{"compound": "SnNTe", "space_group": "P2_1/c", "method": "r2SCAN+rVV10", "average Bader volume of Sn [Å³]": 28.3, "average Bader volume of N [Å³]": 18.9, "average Bader volume of Te [Å³]": 42.5}
{"compound": "BaSrGa2", "space_group": "P4/mmm", "method": "r²SCAN", "atomic volume [Å³/atom]": 32}